First-principles data

At the LDA on r2SCAN+rVV10 geometries level, a free-standing (001) film of 6 cation layers cut from polar orthorhombic (Pca21) ZrO2 (polar axis c, at +3% biaxial strain, with 1 × (OH⁻ added on the positive face and H⁺ added on the negative face) per 28 Å² cell) (remark: not checked against measurements; sensitive to the arrangement of H) shows a difference in vacuum energy level, positively poled face minus negatively poled face of 0.51 eV.
At the r2SCAN+rVV10 level, a freestanding Hf$_{0.5}$Zr$_{0.5}$O$_{2}$ membrane with (101) faces and 8 cation layers, derived from the polar oIII polymorph (Pca2_1) (polar axis c, Hf and Zr in alternate planes, with 5 H2O taken up on each face per 37 Å² cell) (remark: not checked against measurements; some molecules are loosely bound and turn easily; sensitive to the arrangement of H) shows a difference in vacuum energy level, positively poled face minus negatively poled face of -3.73 eV and a change in ionization potential relative to the bare film (from the bulk VBM, averaged over both surfaces) of -0.18 eV.
According to r2SCAN+rVV10, a freestanding HfO$_{2}$ membrane with (011) faces and 8 cation layers, derived from the polar oIII polymorph (Pca2_1) (polar axis c, with 3 × (O replaced by NH) on each face per 37 Å² cell) (remark: not checked against measurements; sensitive to the arrangement of H) has a difference in vacuum energy level, positively poled face minus negatively poled face of -1.31 eV.